{"formula": "tetragonal AISe (AgInSe2)", "sg": "P4/nmm", "case": "+1.5% biaxial strain in the (001) plane", "xc": "GGA-PBEsol", "density of states within about 0.2 eV of the Fermi level [states/eV per atom]": 0.304, "mean in-plane stress, positive in tension [GPa]": 1.125}
{"formula": "orthorhombic TaTi2VSi4", "sg": "Pmm2", "case": "at 12 GPa", "xc": "GGA-PBEsol", "density of states within about 0.2 eV of the Fermi level [states/eV per atom]": 0.558}
{"formula": "trigonal CSi3", "sg": "P3m1", "xc": "GGA-PBE", "density of states within about 0.2 eV of the Fermi level [states/eV per atom]": 0.218, "mean Fermi velocity [10⁵ m/s]": 4.916}
{"formula": "monoclinic Fe3Ni3C2", "sg": "C2", "case": "-3% uniaxial strain along [001]", "xc": "GGA-PBE", "density of states within about 0.2 eV of the Fermi level [states/eV per atom]": 0.739, "spin polarisation near the Fermi level [%]": -31.82, "largest spin moment on one atom [μB]": 2.185}
{"formula": "orthorhombic ordered Ta0.2Nb0.8N", "sg": "Amm2", "case": "+1.6% biaxial strain in the (001) plane, other dimensions held", "xc": "GGA-PBEsol", "density of states within about 0.2 eV of the Fermi level [states/eV per atom]": 0.098, "energy relative to the unstrained cell [meV/atom]": 13.57, "mean in-plane stress, positive in tension [GPa]": 12.78}
{"formula": "Pt2STe", "case": "sheet", "xc": "WC", "density of states within about 0.2 eV of the Fermi level [states/eV per atom]": 0.557}
{"formula": "antiperovskite Sc3AlC", "sg": "Pm-3m", "xc": "GGA-PBE", "density of states within about 0.2 eV of the Fermi level [states/eV per atom]": 0.197, "shear modulus (Hill average) [GPa]": 84.77, "Young's modulus (Hill average) [GPa]": 199.0, "elastic constant C11 [GPa]": 223.6, "elastic constant C12 [GPa]": 40.63, "elastic constant C44 [GPa]": 80.57}
{"formula": "VW2S5Se", "case": "2D sheet", "xc": "GGA-PBE", "density of states within about 0.2 eV of the Fermi level [states/eV per atom]": 0.356, "spin polarisation near the Fermi level [%]": 4.40, "largest spin moment on one atom [μB]": 0.425}
{"formula": "orthorhombic Pt3Zn3AlIn", "sg": "Amm2", "xc": "PW91", "density of states within about 0.2 eV of the Fermi level [states/eV per atom]": 0.284}
{"formula": "orthorhombic NbZrTi2Si4", "sg": "Pmmm", "case": "+0.8% uniaxial strain along [001]", "xc": "GGA-PBE", "density of states within about 0.2 eV of the Fermi level [states/eV per atom]": 0.527}
{"formula": "orthorhombic ordered Zr0.5Ti0.5Si", "sg": "Pmmm", "case": "at 6 GPa", "xc": "r²SCAN", "remark": "doubtful: the k-mesh, or the interpolation on it, may be too coarse", "density of states within about 0.2 eV of the Fermi level [states/eV per atom]": 0.436, "mean Fermi velocity [10⁵ m/s]": 5.542}
{"formula": "AlB2-type VB2", "sg": "P6/mmm", "xc": "revPBE", "density of states within about 0.2 eV of the Fermi level [states/eV per atom]": 0.412, "mean Fermi velocity [10⁵ m/s]": 4.829}